DFT results

SnSTe [#186], +2% uniaxial strain along [1-100], other dimensions held; r²SCAN+D3(BJ); density of states within about 0.2 eV of the Fermi level: 0.163 states/eV per atom; energy relative to the unstrained cell: 2.547 meV/atom; uniaxial stress, positive in tension: 1.568 GPa
Sc2ZrS4 [Cmmm]; DFT (PBEsol); formation energy: -1.94 eV per atom